Compound, System, Functional, Remark, Harmonic vibrational wavenumber [cm-1], Harmonic wavenumber ν̃ after ¹¹B → ¹⁰B isotope substitution of the defect boron atom [cm-1]
Si, "Sb_Si-B_Si, charge 0, C3v symmetry, local vibrational mode: the 2nd highest of 2", DFT-r2SCAN, "less sure, as it changed much in a smaller cell", 539, 559